Computed values

formula	symmetry	system	method	remark	result
HfZrTiN3	P3m1	O substituting for N (next to 3 Hf and 3 Zr), 1 in 12	GGA-PBE	-	unit-cell parameter a 3.170 angstrom; c 7.714 angstrom; average bond length at the dopant site (6 nearest neighbors) 2.327 angstrom; relative change in volume per atom 0.108 %
Mo$_2$S$_3$Se	Pm	sheet, 2 ML	PET-OMat-S+D3(BJ) (machine-learned potential)	-	cleaving energy 0.53 J/m^2
InGaNAs	P3m1	P substitutional on As (P$_{As}$) (4-fold site), on 1 of 8 sublattice sites	GGA-PBEsol	-	unit-cell parameter a 3.742 angstrom; c 12.38 angstrom; average bond length at the dopant site (4 nearest neighbors) 2.427 angstrom; relative change in volume per atom -0.763 %
Ga$_2$Al$_4$SbPAs$_4$	C222	-	MACE-MPA-0 (machine-learned potential)	-	shear sound speed (polycrystalline) 2.934 km s⁻¹; θ$_D$^el 338.6 K
W$_2$Se$_3$S	Cm	-	HSE06@PBE	-	calculated energy gap 1.43 eV
GaBSb$_2$	P3m1	(11-20)-oriented surface, d$_{slab}$ = 7.9 Å	PBE+D3	-	CBM depth below vacuum 3.97 eV
Mg2Cd4S5Se	P3m1	Ag substituting for Mg (next to 1 S and 3 Se), 1 in 6	GGA-PBE	-	energy of substitution 3.30 eV
Ca$_3$SSe$_2$	P-6m2	(11-20)-oriented surface, d$_{slab}$ = 10.2 Å	HSE06@PBE	-	calculated energy gap 3.15 eV
Al2InGa3Sb6	Cm	-	PET-MAD-S 1.6+D3(BJ) (machine-learned potential)	-	bulk modulus K 50 GPa
WMo2S3Se3	Cm	-	optB88-vdW	doubtful	electron effective mass 0.60 m0
Te$_5$Se$_3$	I4/mmm	-	PET-OMat-S (machine-learned potential)	-	Hill shear modulus 13.35 GPa; polycrystalline Young's modulus (Hill) 37.22 GPa; highest zone-center phonon frequency of the computed cell 146.9 cm^-1; ν$_{VRH}$ 0.394; isotropic aggregate V$_P$ 3.480 km s⁻¹; shear sound speed (polycrystalline) 1.457 km s⁻¹
ZrTiS$_2$Se$_2$	P3m1	neutral S vacancy (V$_{S}$) (next to 3 Ti), biaxially strained by -3% in the (0001) plane, supercell of 24 atoms, pure-element chemical potentials	LDA	doubtful: it includes the strain energy of another functional's geometry	formation energy E$_f$ 3.07 eV